Simulation summary

Calculations on Pt4SiHf3 (Pm, no. 6) with PET-MAD-S 1.6 (machine-learned potential) yield a polycrystalline shear modulus in the Voigt-Reuss-Hill approximation of 38.89 GPa, a Young's modulus E in the Hill approximation of 108.1 GPa, a Hill-averaged Poisson ratio of 0.390, a polycrystalline longitudinal sound velocity of 3.705 km s⁻¹, a shear sound speed (polycrystalline) of 1.573 km s⁻¹ and an elastic-constant Debye temperature T_D of 202.9 K. With LDA, we obtain for Ca2ZrTiO4S2 (I4mm) a polycrystalline shear modulus in the Voigt-Reuss-Hill approximation of 44.66 GPa, a Young's modulus E in the Hill approximation of 118.0 GPa, an elastic constant C11 of 228.8 GPa, an elastic constant C12 of 58.02 GPa and an elastic constant C13 of 82.43 GPa. Calculations on WMoS2Se2 (P-6m2, no. 187) with PET-OMAD-S+D3(BJ) (machine-learned potential) yield a polycrystalline shear modulus in the Voigt-Reuss-Hill approximation of 51.27 GPa, a Young's modulus E in the Hill approximation of 126.4 GPa, an elastic constant C11 of 228.4 GPa, an elastic constant C12 of 57.98 GPa, an elastic constant C13 of 25.05 GPa and an elastic constant C33 of 102.1 GPa. Calculations on rock-salt indium mononitride (with the lattice vectors of ScN) with LDA yield a polycrystalline shear modulus in the Voigt-Reuss-Hill approximation of 157.9 GPa, a Young's modulus E in the Hill approximation of 410.3 GPa, an elastic constant C11 of 582.4 GPa, an elastic constant C12 of 219.5 GPa and an elastic constant C44 of 143.9 GPa.